Simulation summary

monoclinic Sr$_3$Pd$_2$P$_4$ (space group C2/m, no. 12) by DFT (r2SCAN) => intraband plasma frequency Ω$_p$ 3.2 eV, r.m.s. band velocity at the Fermi level 0.49 ×10⁶ m/s, logarithmic average phonon frequency ω$_{log}$ 15 meV, Allen–Dynes root-mean-square phonon frequency ω$_2$ 19 meV, λ⟨(ħω)²⟩ 230 meV², phonon energy ħω where cumulative λ(ω) reaches λ/2 15 meV
orthorhombic ScGe$_3$ (space group Cmcm, no. 63) by DFT (r2SCAN) => intraband plasma frequency Ω$_p$ 5.4 eV, r.m.s. band velocity at the Fermi level 0.81 ×10⁶ m/s, logarithmic average phonon frequency ω$_{log}$ 17 meV, Allen–Dynes root-mean-square phonon frequency ω$_2$ 19 meV, λ⟨(ħω)²⟩ 180 meV², phonon energy ħω where cumulative λ(ω) reaches λ/2 16 meV
Mg2RhAu (space group P4/mmm) by DFT (r2SCAN) => Drude plasma frequency in the a direction 5.4 eV, Drude plasma energy ħω_p in the c direction 5.3 eV
Zr4Sb2AsP (space group P-3m1) by PBEsol + spin-orbit coupling => intraband plasma frequency Ω$_p$ 2.2 eV, r.m.s. band velocity at the Fermi level 0.37 ×10⁶ m/s, N_↑(E$_F$) + N_↓(E$_F$) 0.28 per eV per atom, λ$_{ep}$ 0.15, transport EPC parameter 0.17, energy below which phonons contribute 50% of the transport coupling constant λ$_{tr}$ 21 meV
tetragonal Sc$_2$MgRh$_4$Ga (space group P4/mmm, no. 123) by DFT (r2SCAN) => intraband plasma frequency Ω$_p$ 4.4 eV, r.m.s. band velocity at the Fermi level 0.61 ×10⁶ m/s, logarithmic average phonon frequency ω$_{log}$ 18 meV, Allen–Dynes root-mean-square phonon frequency ω$_2$ 22 meV, λ⟨(ħω)²⟩ 62 meV², phonon energy ħω where cumulative λ(ω) reaches λ/2 18 meV
tetragonal Tb$_2$Pd$_2$In (space group P4/mbm, no. 127) by DFT (r2SCAN) => intraband plasma frequency Ω$_p$ 3.8 eV, r.m.s. band velocity at the Fermi level 0.49 ×10⁶ m/s, N_↑(E$_F$) + N_↓(E$_F$) 0.49 per eV per atom, λ$_{ep}$ 0.40, transport EPC parameter 0.43, energy below which phonons contribute 50% of the transport coupling constant λ$_{tr}$ 9.8 meV
orthorhombic YSc$_4$O (space group Cmcm, no. 63) by DFT (r2SCAN) => intraband plasma frequency Ω$_p$ 2.3 eV, r.m.s. band velocity at the Fermi level 0.22 ×10⁶ m/s, N_↑(E$_F$) + N_↓(E$_F$) 0.84 per eV per atom, λ$_{ep}$ 0.45, transport EPC parameter 0.50, energy below which phonons contribute 50% of the transport coupling constant λ$_{tr}$ 16 meV
ZrTe4 (space group P4/mcc) by PBEsol + spin-orbit coupling => Drude plasma frequency in the a direction 2.0 eV, Drude plasma energy ħω_p in the c direction 2.7 eV
cubic Ni$_2$TiIn (space group Fm$\bar{3}$m, no. 225) by DFT (r2SCAN) => intraband plasma frequency Ω$_p$ 3.9 eV, r.m.s. band velocity at the Fermi level 0.31 ×10⁶ m/s, N_↑(E$_F$) + N_↓(E$_F$) 0.86 per eV per atom, λ$_{ep}$ 0.66, transport EPC parameter 0.78, energy below which phonons contribute 50% of the transport coupling constant λ$_{tr}$ 8.2 meV
tetragonal CaPd$_2$P$_2$ (space group I4/mmm, no. 139) by DFT (r2SCAN) => Drude plasma frequency in the a direction 4.5 eV, Drude plasma energy ħω_p in the c direction 6.2 eV
hexagonal YPtIn (space group P$\bar{6}$2m, no. 189) by DFT (r2SCAN) => intraband plasma frequency Ω$_p$ 4.0 eV, r.m.s. band velocity at the Fermi level 0.38 ×10⁶ m/s, N_↑(E$_F$) + N_↓(E$_F$) 0.89 per eV per atom, λ$_{ep}$ 0.66, transport EPC parameter 0.62, energy below which phonons contribute 50% of the transport coupling constant λ$_{tr}$ 13 meV
tetragonal SrMg$_{12}$ (space group I4/mmm, no. 139) by DFT (r2SCAN) => intraband plasma frequency Ω$_p$ 4.4 eV, r.m.s. band velocity at the Fermi level 0.71 ×10⁶ m/s, logarithmic average phonon frequency ω$_{log}$ 18 meV, Allen–Dynes root-mean-square phonon frequency ω$_2$ 21 meV, λ⟨(ħω)²⟩ 100 meV², phonon energy ħω where cumulative λ(ω) reaches λ/2 19 meV
CrB-type HfPt by DFT (r2SCAN) => intraband plasma frequency Ω$_p$ 4.1 eV, r.m.s. band velocity at the Fermi level 0.55 ×10⁶ m/s, N_↑(E$_F$) + N_↓(E$_F$) 0.39 per eV per atom, λ$_{ep}$ 0.28, transport EPC parameter 0.28, energy below which phonons contribute 50% of the transport coupling constant λ$_{tr}$ 11 meV
orthorhombic Nb$_3$GaC (space group Cmcm, no. 63) by DFT (r2SCAN) => intraband plasma frequency Ω$_p$ 3.3 eV, r.m.s. band velocity at the Fermi level 0.37 ×10⁶ m/s, N_↑(E$_F$) + N_↓(E$_F$) 0.46 per eV per atom, λ$_{ep}$ 0.51, transport EPC parameter 0.52, energy below which phonons contribute 50% of the transport coupling constant λ$_{tr}$ 21 meV
BaZn3 (space group Pmmn) by DFT (r2SCAN) => intraband plasma frequency Ω$_p$ 4.4 eV, r.m.s. band velocity at the Fermi level 0.54 ×10⁶ m/s, N_↑(E$_F$) + N_↓(E$_F$) 0.60 per eV per atom, λ$_{ep}$ 0.74, transport EPC parameter 0.72, energy below which phonons contribute 50% of the transport coupling constant λ$_{tr}$ 8.4 meV
tetragonal SrAuIn$_3$ (space group I4mm, no. 107) by DFT (r2SCAN) => Drude plasma frequency in the a direction 5.8 eV, Drude plasma energy ħω_p in the c direction 5.5 eV